DFT results

We ran r2SCAN on the (111) Ti<sub>4</sub>NiGa<sub>10</sub>Ge surface (space group I4/mmm, tetragonal) (spin-restricted) and found that its specific surface energy is 0.82 J/m^2.

When Cs<sub>5</sub>Sc<sub>2</sub>Te<sub>4</sub> (space group P-3m1, trigonal) is calculated with r2SCAN+rVV10 (remark: the magnetic order is undecided), the net magnetic moment μ is 0.17 μB/atom.